Calculated properties

* Al–ligand bond cleavage in Al(N(CH3)2)(CH3)* yielding Al(CH3)* + N(CH3)2* on the Al-terminated γ-TiAl (110) facet: optB88-vdW//rev-vdW-DF2 (remark: the same calculation in rev-vdW-DF2 missed its lab check) reaction barrier measured from the adsorbed reactant 0.71 eV
* one nitrogen atom incorporated on the aluminum sublattice of RuAl at 2.1 Å below the Al/Ru-terminated (110) face, N shifts off the site during geometry optimization: rev-vdW-DF2 (remark: this method missed its lab check on pure metals; metastable, as a structure with a displaced host atom lies over 1 eV lower) substitutional incorporation energy (N source: gaseous NH3 minus 3/2 H2, Al sink: crystalline Al) 4.27 eV, seg. energy (ref. like site at depth 4.2 Å, negative favors this site) -0.15 eV
* bare (0001) β-Si3N4, W atom (in F4W; bonded to 4 F, and to N of the surface) of reacted WF6 (split into F4W (on N and Si) and 2 × F (on Si)), adsorbate coverage of 0.67 per nm²: r2SCAN on r2SCAN+rVV10 geometries (remark: the surface is metastable, as it has a lower form; other products may be lower) ground-state Bader charge of W 2.96 e
* single titanium adatom on the clean (001) face of tetragonal W2N isostructural with β-Mo2N: RPBE (remark: the same calculation in r2SCAN+rVV10 missed its lab check on barriers; the adatom is metastable, as it's lower once it enters or rearranges the surface; the surface is metastable, as it has a lower form) minimum activation energy for surface diffusion by hopping 0.812 eV